Calculated properties

| formula | space group | system | functional | result |
|---|---|---|---|---|
| SnMo2Ge | R3m | - | r²SCAN | mean density of states in a window of roughly ±0.2 eV centred on E_F 0.750 states/eV per atom; mean magnitude of the group velocity on the Fermi surface 3.905 10⁵ m/s |
| Zn4Co3Fe | P4/mmm | (001) biaxial strain, ε = +1.5% | r²SCAN | a-axis lattice constant 2.654 Å; cell length c 14.06 Å; crystallographic density D_x 8.286 g/cm3; mean nearest-neighbour (NN) spacing 2.563 Å; smallest first-neighbour distance of zinc 2.552 Å; longest Zn–X distance (X = first-shell neighbor) 2.654 Å |